First-principles data

Formula, System, Method, Remark, Result
"thermal ALD of Ir on Ir(111) from Ir(Me-amd)(CO)2, then O2", "doses: 10 Pa for 2 s then 100 Pa for 10 s, with 5 s purges, Me-amd: N,N'-dimethylacetamidinate", a mean-field microkinetic model on rev-vdW-DF2 (worse than guessing on published processes), "this model missed its lab check; the model has no sink for the precursor's carbon, so any that stays limits growth; by-products leave only because the model's crowding weakens their binding; self-limited growth", net Ir loading per cycle at T = 300 °C 27 atoms/nm²
"thermal ALD of IrSi on Si-terminated IrSi(011) (axes b < a < c) from Ir(EtCp)(cod), then SiH4, then H2", "doses: 10 Pa for 2 s then 100 Pa for 10 s then 100 Pa for 10 s, with 5 s purges, cod: 1,5-cyclooctadiene", a mean-field microkinetic model on rev-vdW-DF2 (worse than guessing on published processes), "this model missed its lab check; growth from the precursor alone may be false; the model has no sink for the precursor's carbon, so any that stays limits growth; no growth of IrSi, with solid SiC favoured; that may be false, as this functional puts deposition too far uphill", net Ir loading per cycle at T = 100 °C 0.00 atoms/nm²; net Si loading per cycle at T = 100 °C 0.00 atoms/nm²; net Ir loading per cycle at T = 200 °C 0.00 atoms/nm²; net Si loading per cycle at T = 200 °C 0.00 atoms/nm²; net Ir loading per cycle at T = 300 °C 0.00 atoms/nm²; net Si loading per cycle at T = 300 °C 0.00 atoms/nm²